Calculated properties

compound, case, theory, remark, segregation-induced change in ideal GB tensile strength relative to the clean GB [%]
Zr substituting for Ni at the Σ5 (210)[001] symmetric tilt grain boundary in CsCl-type NiAl, "GB area per Zr atom 0.37 nm², pulled perpendicular to the GB at 0 K with Poisson contraction suppressed, GBs spaced 14 Å apart in a 88-site bicrystal of minimum transverse size 5.7 Å", DFT-PBEsol, "not checked against measurements; the boundary with Zr gave way in part first, so it may depend much on the loading steps", -25.9
substitutional Si at the Σ5(310)[001] symmetric tilt grain boundary in fcc Cu, "GB area per Si atom 0.20 nm², pulled perpendicular to the GB at 0 K with Poisson contraction suppressed, GBs spaced 12 Å apart in a 40-site bicrystal of minimum transverse size 3.6 Å", RPBE, not checked against measurements; too small to tell from the scatter between runs, 2.7